Computed values

TaMoN2 (space group R-3m) / PET-OMat-S (machine-learned potential) (remark: doubtful: it relaxed to a cell whose proportions differ from the given one's by over 8%) / formation energy: -0.54 eV per atom
Ge2Si3 (space group No. 160) / PBE / formation energy: 0.02 eV per atom
ZrSnS4, sheet / MS2 (remark: doubtful: it includes the strain energy of another functional's geometry) / formation energy: -1.05 eV per atom
Zn2GeSiN4 (space group No. 7) / LDA (remark: doubtful: it includes the strain energy of another functional's geometry) / formation energy: -0.84 eV per atom
AgS (space group No. 15) / PW91 / formation energy: -0.01 eV per atom
Al2SiO5 (space group No. 63) / SevenNet-l3i5 (machine-learned potential) / formation energy: -2.83 eV per atom; vs experiment: Al2SiO5 (sillimanite, Pnma): formation enthalpy = -618.4 kcal/mol (298 K)
zirconium(IV) silicate (ZrSiO4) (space group No. 5) / revPBE (remark: doubtful: it includes the strain energy of another functional's geometry) / formation energy: -2.88 eV per atom; vs experiment: ZrSiO4 (phase not stated): formation enthalpy = -2023.8 kJ/mol (298 K)
Y2Sc3AlN6 (space group Cm) / PBE / formation energy: -1.60 eV per atom
CdSn3O4 (space group No. 99) / MACE-MPA-0 (machine-learned potential) (remark: doubtful: it includes the strain energy of another functional's geometry) / formation energy: -1.27 eV per atom
HgMg3SeTe3 (space group No. 160) / PBEsol / formation energy: -0.70 eV per atom
carrollite (copper cobalt sulfide) / MACE-MPA-0 (machine-learned potential) / formation energy: -0.41 eV per atom
Al3NAs2 (space group No. 156) / PBEsol / formation energy: -0.41 eV per atom
Ti3ZrSi4 (space group No. 25) / PBE / formation energy: -0.51 eV per atom
TeMoO6 (space group No. 123) / PBE (remark: doubtful) / formation energy: -1.18 eV per atom
Al7Rh3MoW (space group No. 149) / MACE-MPA-0 (machine-learned potential) / formation energy: -0.42 eV per atom
SnTiCa2O6 (space group No. 99) / MACE-MPA-0+D3(BJ) (machine-learned potential) / formation energy: -2.84 eV per atom
ReTiSSe3 (space group No. 156) / LDA (remark: doubtful: it includes the strain energy of another functional's geometry) / formation energy: -0.66 eV per atom
RuZrN2 (space group No. 164) / PBE / formation energy: -0.36 eV per atom
BiIn2 (space group No. 191) / PET-OMAD-S (machine-learned potential) / formation energy: 0.05 eV per atom
ReNb3S4Se4 (space group No. 156) / r²SCAN (remark: doubtful: it includes the strain energy of another functional's geometry) / formation energy: -0.84 eV per atom
Pb3CGe2 (space group No. 8) / PBE (remark: doubtful: it includes the strain energy of another functional's geometry) / formation energy: 0.77 eV per atom
Cd8S7Se (space group No. 156) / PBE (remark: doubtful: it includes the strain energy of another functional's geometry) / formation energy: -0.59 eV per atom
Zn2Hg2S3Se (space group No. 156) / PBE / formation energy: -0.43 eV per atom
NaKSe (space group No. 129) / PBEsol / formation energy: -1.05 eV per atom